Computed values

ωB97M-V//PBE0-D3(BJ) gives the gas-phase reaction PCl2(OH) → PCl2 + OH (remark: not checked against measurements) a reaction enthalpy for bond cleavage at 298 K of 410.4 kJ/mol, a reaction Gibbs free energy at 298 K and 1 bar of 364 kJ/mol, a reaction Gibbs free energy at 500 K and 1 bar of 332 kJ/mol and a reaction Gibbs free energy at 700 K and 1 bar of 301 kJ/mol.
CCSD(T)//PBE0-D3(BJ) predicts that the gas-phase reaction BH3(OMe2) → BH3 + Me2O has a reaction enthalpy for bond cleavage at 298 K of 80.6 kJ/mol.
ωB97M(2)//PBE0-D3(BJ) gives the gas-phase reaction Sc(iPr-amd)3 → Sc(iPr-amd)2 + iPr-amd (iPr-amd: N,N'-diisopropylacetamidinato) (remark: not checked against measurements) a reaction enthalpy for bond cleavage at 298 K of 486.1 kJ/mol.
r2SCAN-D4//PBE0-D3(BJ) predicts that the gas-phase reaction Ir(C5Me5)(cod) → Ir(cod) + C5Me5 (cod: 1,5-cyclooctadiene) (remark: not checked against measurements) has a reaction enthalpy for bond cleavage at 298 K of 444.6 kJ/mol.
r2SCAN-D4//PBE0-D3(BJ) gives the gas-phase reaction InCl3(NHMe2) → InCl3 + HNMe2 (remark: this method missed its lab check) a reaction enthalpy for bond cleavage at 298 K of 144.0 kJ/mol.
ωB97M-V//PBE0-D3(BJ) predicts that the gas-phase reaction Cu(allyl) → Cu + allyl (remark: not checked against measurements) has a reaction enthalpy for bond cleavage at 298 K of 176.9 kJ/mol, a reaction Gibbs free energy at 298 K and 1 bar of 144 kJ/mol, a reaction Gibbs free energy at 500 K and 1 bar of 121 kJ/mol and a reaction Gibbs free energy at 700 K and 1 bar of 98 kJ/mol.
CCSD(T)//PBE0-D3(BJ) gives the gas-phase reaction LaCp3 → LaCp2 + Cp (remark: not checked against measurements; a large T1 diagnostic) a reaction enthalpy for bond cleavage at 298 K of 429.3 kJ/mol.
PBE0-D3(BJ) predicts that the gas-phase reaction GeCl3(NMe2) → GeCl3 + NMe2 (remark: not checked against measurements) has a reaction enthalpy for bond cleavage at 298 K of 284.5 kJ/mol and a ΔS_rxn at 298 K and 1 bar of 190 J/(mol K).
CCSD(T)//PBE0-D3(BJ) predicts that the gas-phase reaction BiMe2Et → BiMe2 + Et (remark: not checked against measurements) has a reaction enthalpy for bond cleavage at 298 K of 203.6 kJ/mol.
ωB97M-V//PBE0-D3(BJ) predicts that the gas-phase reaction Si(nPr)(OMe)3 → Si(OMe)3 + nPr has a reaction enthalpy for bond cleavage at 298 K of 399.7 kJ/mol, a reaction Gibbs free energy at 298 K and 1 bar of 341 kJ/mol, a reaction Gibbs free energy at 500 K and 1 bar of 299 kJ/mol and a reaction Gibbs free energy at 700 K and 1 bar of 258 kJ/mol.
r2SCAN-D4//PBE0-D3(BJ) predicts that the gas-phase reaction Ti(iBu)(OMe)3 → Ti(OMe)3 + iBu has a reaction enthalpy for bond cleavage at 298 K of 225.5 kJ/mol.
PBE0-D3(BJ) predicts that the gas-phase reaction TeH(OH) → TeH + OH (remark: not checked against measurements; spin-orbit coupling is treated only roughly) has a reaction enthalpy for bond cleavage at 298 K of 243.0 kJ/mol and a ΔS_rxn at 298 K and 1 bar of 124 J/(mol K).
r2SCAN-D4//PBE0-D3(BJ) gives the gas-phase reaction As(OtBu)3 → As(OtBu)2 + OtBu (remark: not checked against measurements) a reaction enthalpy for bond cleavage at 298 K of 302.3 kJ/mol.
PBE0-D3(BJ) gives the gas-phase reaction TaF5(NCMe) → TaF5 + MeCN (NCMe: acetonitrile) (remark: not checked against measurements) a reaction enthalpy for bond cleavage at 298 K of 86.5 kJ/mol and a ΔS_rxn at 298 K and 1 bar of 145 J/(mol K).
ωB97M-V//PBE0-D3(BJ) predicts that the gas-phase reaction TaCl4(OPh) → TaCl4 + OPh (remark: not checked against measurements) has a reaction enthalpy for bond cleavage at 298 K of 299.6 kJ/mol, a reaction Gibbs free energy at 298 K and 1 bar of 245 kJ/mol, a reaction Gibbs free energy at 500 K and 1 bar of 206 kJ/mol and a reaction Gibbs free energy at 700 K and 1 bar of 168 kJ/mol.
PBE0-D3(BJ) predicts that the gas-phase reaction Hf(NMe2)4(AsH3) → Hf(NMe2)4 + AsH3 (remark: not checked against measurements; a ligand is only loosely held) has a reaction enthalpy for bond cleavage at 298 K of 15.7 kJ/mol and a ΔS_rxn at 298 K and 1 bar of 134 J/(mol K).
PBE0-D3(BJ) gives the gas-phase reaction HfCp2I2 → HfCp2I + I (remark: not checked against measurements) a reaction enthalpy for bond cleavage at 298 K of 301.2 kJ/mol and a ΔS_rxn at 298 K and 1 bar of 139 J/(mol K).
ωB97M-V//PBE0-D3(BJ) gives the gas-phase reaction HfCl3(NSi2H6) → HfCl3 + NSi2H6 (NSi2H6: disilylamido) (remark: not checked against measurements) a reaction enthalpy for bond cleavage at 298 K of 479.0 kJ/mol, a reaction Gibbs free energy at 298 K and 1 bar of 422 kJ/mol, a reaction Gibbs free energy at 500 K and 1 bar of 383 kJ/mol and a reaction Gibbs free energy at 700 K and 1 bar of 344 kJ/mol.
CCSD(T)//PBE0-D3(BJ) predicts that the gas-phase reaction GaMe2(NHtBu) → GaMe2 + NHtBu (remark: not checked against measurements) has a reaction enthalpy for bond cleavage at 298 K of 372.1 kJ/mol.
ωB97M(2)//PBE0-D3(BJ) predicts that the gas-phase reaction Ti(MeCp)H3 → Ti(MeCp)H2 + H (remark: not checked against measurements) has a reaction enthalpy for bond cleavage at 298 K of 240.8 kJ/mol.
PBE0-D3(BJ) gives the gas-phase reaction BMe2(SH) → BMe2 + SH (remark: not checked against measurements) a reaction enthalpy for bond cleavage at 298 K of 450.6 kJ/mol and a ΔS_rxn at 298 K and 1 bar of 161 J/(mol K).
r2SCAN-D4//PBE0-D3(BJ) gives the gas-phase reaction AlH3(CO) → AlH3 + CO (remark: this method missed its lab check) a reaction enthalpy for bond cleavage at 298 K of 60.3 kJ/mol.
r2SCAN-D4//PBE0-D3(BJ) gives the gas-phase reaction Ga(C5Me5) → Ga + C5Me5 (remark: not checked against measurements) a reaction enthalpy for bond cleavage at 298 K of 314.8 kJ/mol.
PBE0-D3(BJ) predicts that the gas-phase reaction IrCp(CO)(N2) → IrCp(N2) + CO (remark: not checked against measurements) has a reaction enthalpy for bond cleavage at 298 K of 281.0 kJ/mol and a ΔS_rxn at 298 K and 1 bar of 162 J/(mol K).